DFT results

r²SCAN run on amorphous In-Ga-Zn oxide (In:Ga:Zn = 2:1:2), metal with a share of the trapped electrons at interstitial H (charge -1; with two electrons trapped on metals) (remark: such values missed their lab check; a learned potential made the glass; most sites may ionize in a larger cell; most sites include a lasting rearrangement of the glass; most sites are probably less stable than at charge +1) finished: mean absolute ⁶⁷Zn quadrupolar coupling constant C_Q over 13 sites where that atom is Zn = 20.9 MHz, ⁶⁷Zn C_Q magnitude (min of 13 Zn sites) = 11.4 MHz, unsigned ⁶⁷Zn QCC (C_Q), max. over 13 Zn sites = 31.6 MHz, standard deviation (1σ) of the magnitude of the ⁶⁷Zn quadrupolar coupling constant C_Q over 13 Zn sites = 6.1 MHz